AlN (0001)/YRh2 interface | r2SCAN | interface energy: 1.62 J/m²
GaN (0001)/ZrIr3 interface | r2SCAN | interface energy: 1.52 J/m²
GaN (0001)/PdCoO2 interface | r2SCAN | interface energy: -1.64 J/m²
Si (001)/BaSi interface, with segregated Se | r2SCAN | interface energy: -0.19 J/m²
Cd2SeTe (001)/Re interface | r2SCAN | interface energy: 1.49 J/m²
Si (110)/NiSi2 interface, with segregated F | r2SCAN | interface energy: -0.13 J/m²
ZrSi2 on β-Ga2O3(001) | r2SCAN | interface energy: -0.61 J/m²
Pd2Si on AlAs(110) | r2SCAN | interface energy: 1.04 J/m²
ZnO (0001)/LaRh3 interface | r2SCAN | interface energy: -2.20 J/m²
β-Ga2O3 (001)/NiZn interface | r2SCAN | interface energy: 1.60 J/m²
Si (110)/Er3Si5 interface, with segregated Ba | r2SCAN | interface energy: 0.24 J/m²
H-terminated diamond (001)/Pd2B interface | r2SCAN | interface energy: 1.46 J/m²
Si (001)/GdSi2 interface, with segregated Be | r2SCAN | interface energy: 0.67 J/m²
BeCu on GaAs(110) | r2SCAN | interface energy: 1.37 J/m²
Si (110)/CaSi interface, with segregated B | r2SCAN | interface energy: 0.61 J/m²
Al on BP(110) | r2SCAN | interface energy: 1.44 J/m²
6H-SiC (000-1)/Hf2Pd interface | r2SCAN | interface energy: 1.07 J/m²
Hf on AlN(000-1) | r2SCAN | interface energy: 0.42 J/m²
WGe2 on ZnO(0001) | r2SCAN | interface energy: 1.47 J/m²
YC2 on CdSe(10-10) | r2SCAN | interface energy: 0.16 J/m²
Ru2Si on CdS(10-10) | r2SCAN | interface energy: 1.28 J/m²
6H-SiC (000-1)/ScZn interface | r2SCAN | interface energy: 1.62 J/m²
GaN (10-10)/Cu interface | r2SCAN | interface energy: 1.94 J/m²
ZrGe2 on InAs(110) | r2SCAN | interface energy: 0.18 J/m²